Q: What does ωB97M-V/SMD//B3LYP-D4 give for the first transition state in the aqueous cleavage of the In-As bond of In(OH)2(H2O)-AsH2 (a cluster model of InAs) by acetic acid (3 further explicit waters, etchant at 1 mol/L, a path on which the metal first binds the new group; at this point: In-O forms)?
A: The leaving-arsenic IAO charge is -0.16 e and the Wiberg bond index of the forming In–O bond is 0.12.